Computed values

Within rev-vdW-DF2, the band of the Si-Si stretch of SiH2 bonded to two Si (mixed with the Si-Si stretch of SiH3 bonded to Si; motion of the slab's own bonds; one mode per cell) at the reacting site after the step Si2H6(g) → Si2H5* + H* (at the two atoms of one dimer (bare Si and bare Si)) on otherwise H-passivated Si(001)-(2×1) surface (supercell cross-section 2.4 nm²) (remark: not checked against measurements; the product may have lower forms) is found to have an out-of-plane IR intensity per cell of 0.2 km/mol.

Within DFT-PBEsol, the band of the O-H stretch of OH bonded to Si (2 modes per cell) at the reacting site before the step O-H* + SiH3(NiPr2) → O-SiH3* + HNiPr2 on low-cristobalite SiO$_2$(101) (single-silanol coverage: 4.9 nm⁻²) (supercell cross-section 1.6 nm²) (remark: not checked against measurements) is found to have an out-of-plane IR intensity per cell of 3.4 km/mol.